[rev-vdW-DF2 on r2SCAN+rVV10 geometries] glassy MgSiO3, reaction Si-O + HBr → Si-Br + H-O of one molecule with one Si-O bond, single site picked for low TS energy, d(Si–O) = 1.64 Å, attacked Si coordination 4 O, leaving O coordination 2 Si + 1 Mg, angles to the bond at that O = 124°, 130° (remark: barely checked against measurements; a learned potential made the glass; other bonds change too; probably about 0.2 eV too low, to judge by coupled cluster on molecules; the search is unsure in glasses with a metal): ETS (vs. free gas + empty glass) = 1.93 eV
[HSE06-D3(BJ)//r2SCAN+rVV10 with a CCSD(T) cluster correction] F-covered amorphous SiO2 (4.1 F atoms/nm²), etch step (*O)SiF3 + Cl(g) → *O• + SiClF3(g) (Cl• breaking the last Si-O back bond, from the Si side; once the site has reacted with 2 HF), 1.45 nm² cell, Si site starting with 1.56, 1.57 and 1.57 Å bonds to F and one 1.60 Å bond to O (remark: this method missed its lab check on barriers; one patch of a glass that a learned potential made; one site of one small amorphous model; semilocal DFT tends to lower or remove radicals' barriers; the surface is metastable, as it has a lower form; without the halogen atom's spin-orbit coupling): transition state energy with respect to the separated reactants = 1.75 eV
[rev-vdW-DF2 on r2SCAN+rVV10 geometries] amorphous Si40C44H60 (SiC:H, [H] = 42 at.%), reaction Si-CH3 + HBr → Si-Br + CH4 of one molecule with one Si-CH3 bond, a single Si–C bond of 1.87 Å picked for a low-lying TS, where the attacked Si has 1 H and 3 C neighbours and the leaving C has 3 H and 1 Si, inclined at 107°, 112° and 114° to the bond (remark: barely checked against measurements; the glass is a bond-switching model; probably about 0.2 eV too low, to judge by coupled cluster on molecules; a higher saddle may lie on the way): ETS (vs. free gas + empty glass) = 0.77 eV, E_act with respect to the molecule's most favorable state next to the bond = 0.66 eV
[rev-vdW-DF2 on r2SCAN+rVV10 geometries] glassy HfSiO4, reaction Si-O + H2S → Si-SH + H-O of one molecule with one Si-O bond, minimum over the sampled bonds of this type (remark: barely checked against measurements; a learned potential made the glass; probably about 0.2 eV too low, to judge by coupled cluster on molecules; the search is unsure in glasses with a metal; the molecule may have easier ways to react; the attacked bond doesn't fully break; a higher saddle may lie on the way): ETS (vs. free gas + empty glass) = 0.09 eV
[PBE0-D3(BJ) on r2SCAN+rVV10 geometries] non-crystalline SiCN hydrogenated to 21 at.% H (cell formula Si46N32C26H28), reaction Si-C + HCl → Si-Cl + H-C of one molecule with one Si-C bond, minimum over the sampled bonds of this type (remark: barely checked against measurements; the glass is a bond-switching model; this glass's gap and easiest reactions may be those of defects; probably about 0.2 eV too low, to judge by coupled cluster on molecules; the molecule may have easier ways to react): ETS (vs. free gas + empty glass) = 0.49 eV
[rev-vdW-DF2 on r2SCAN+rVV10 geometries] amorphous WO3, reaction W-O + H2S → W-SH + H-O of one molecule with one W-O bond, at one 1.7 Å bond picked for a low product, with the attacked W bonded to 4 O, and the leaving O to 1 W (remark: barely checked against measurements; a learned potential made the glass; its cells are open ones, with large voids; probably about 0.2 eV too low, to judge by coupled cluster on molecules; the search is unsure in glasses with a metal; the attacked bond doesn't fully break): ETS (vs. free gas + empty glass) = 0.40 eV
[rev-vdW-DF2 on r2SCAN+rVV10 geometries] glassy GeS2, reaction S-S + HBr → S-Br + H-S of one molecule with one S-S bond, at one 2.06 Å bond picked as typical, with the attacked S bonded to 2 S, and the leaving S to 1 S and 1 Ge at an angle of 96° to the bond (remark: barely checked against measurements; a learned potential made the glass; probably about 0.2 eV too low, to judge by coupled cluster on molecules): ETS (vs. free gas + empty glass) = 1.12 eV, E_act with respect to the molecule's most favorable state next to the bond = 1.21 eV
[r2SCAN on r2SCAN+rVV10 geometries] amorphous Zn2SiO4, reaction Si-O + NH3 → Si-NH2 + H-O of one molecule with one Si-O bond, lowest found in a search over such bonds (remark: barely checked against measurements; a learned potential made the glass; probably about 0.2 eV too low, to judge by coupled cluster on molecules; the search is unsure in glasses with a metal; includes a lasting rearrangement of the glass): ETS (vs. free gas + empty glass) = 0.57 eV
[r2SCAN on r2SCAN+rVV10 geometries] amorphous HfAl2O5, reaction Hf-O + NH3 → Hf-NH2 + H-O of one molecule with one Hf-O bond, at one 2 Å bond picked as typical, with the attacked Hf bonded to 7 O, and the leaving O to 1 Al and 2 Hf at angles of 103° and 121° to the bond (remark: barely checked against measurements; a learned potential made the glass; other bonds change too; probably about 0.2 eV too low, to judge by coupled cluster on molecules; the search is unsure in glasses with a metal; the attacked bond doesn't fully break): ETS (vs. free gas + empty glass) = 2.73 eV, E_act with respect to the molecule's most favorable state next to the bond = 1.73 eV
[r2SCAN on r2SCAN+rVV10 geometries] glassy Hf2Si2O5N2, reaction Hf-O + NH3 → Hf-NH2 + H-O of one molecule with one Hf-O bond, site-averaged over 3 representative bonds (remark: barely checked against measurements; a learned potential made the glass; probably about 0.2 eV too low, to judge by coupled cluster on molecules; the search is unsure in glasses with a metal; at some sites the attacked bond doesn't fully break): ETS (vs. free gas + empty glass) = 2.06 eV
[rev-vdW-DF2 on r2SCAN+rVV10 geometries] glassy InGaZnO4, reaction Zn-O + H2 → Zn-H + H-O of one molecule with one Zn-O bond, one site chosen for a low-lying TS, bond length 1.97 Å, attacked Zn neighbors: 4 O, leaving O neighbors: 2 Zn + 2 In, angles to the bond: 84°, 113°, 166° (remark: barely checked against measurements; a learned potential made the glass; probably about 0.2 eV too low, to judge by coupled cluster on molecules; the search is unsure in glasses with a metal; reducing the cations instead may be far more favourable): ETS (vs. free gas + empty glass) = 0.97 eV, E_act with respect to the molecule's most favorable state next to the bond = 0.73 eV
[r2SCAN+rVV10] amorphous SiOCN with 11% H (modelled as Si40O40N18C10H14), reaction Si-N + H2S → Si-SH + H-N of one molecule with one Si-N bond, at one 1.72 Å bond picked for a low transition state, with the attacked Si bonded to 1 O and 3 N, and the leaving N to 1 H and 2 Si at angles of 116° and 116° to the bond (remark: barely checked against measurements; the glass is a bond-switching model; probably about 0.2 eV too low, to judge by coupled cluster on molecules; the attacked bond doesn't fully break): ETS (vs. free gas + empty glass) = 0.14 eV, E_act with respect to the molecule's most favorable state next to the bond = 0.68 eV
[PBE0-D3(BJ) on r2SCAN+rVV10 geometries] glassy TiSi2O6, reaction Ti-O + NH3 → Ti-NH2 + H-O of one molecule with one Ti-O bond, minimum over the sampled bonds of this type (remark: barely checked against measurements; a learned potential made the glass; probably about 0.2 eV too low, to judge by coupled cluster on molecules; the search is unsure in glasses with a metal; a higher saddle may lie on the way): ETS (vs. free gas + empty glass) = 0.13 eV
[r2SCAN+rVV10] glassy Si2N2O, reaction Si-O + CH3OH → Si-OCH3 + H-O of one molecule with one Si-O bond, one site selected for a low-lying transition state and product, d(Si–O) = 1.63 Å, ∠Si–O–Si = 120°, attacked Si with 3 O and 1 N neighbors, leaving O with 2 Si (remark: barely checked against measurements; a learned potential made the glass; probably about 0.2 eV too low, to judge by coupled cluster on molecules; the attacked bond doesn't fully break): ETS (vs. free gas + empty glass) = 0.32 eV, E_act with respect to the molecule's most favorable state next to the bond = 1.03 eV
[HSE06-D3(BJ)//r2SCAN+rVV10 with a CCSD(T) cluster correction] silicon (100)-(2×1) surface whose dimers each carry one NH2 and one H, with NH2 always on the same side of the row, etch step (*Si)2(*SiH)Si(NH2) + HCl(g) → (*Si)2(*SiH)SiCl + NH3(g) (HCl replacing NH2), 1.18 nm² slab model (remark: r2SCAN+rVV10 missed its lab check on barriers; a higher saddle may lie on the way; the saddle covers only a later part of the step): TS energy relative to isolated reactants = -0.41 eV
[r2SCAN+rVV10] glassy GeSe2, reaction Se-Se + CH3OH → Se-OCH3 + H-Se of one molecule with one Se-Se bond, site-averaged over 3 representative bonds (remark: barely checked against measurements; a learned potential made the glass; probably about 0.2 eV too low, to judge by coupled cluster on molecules; at some sites it includes a lasting rearrangement of the glass): ETS (vs. free gas + empty glass) = 1.96 eV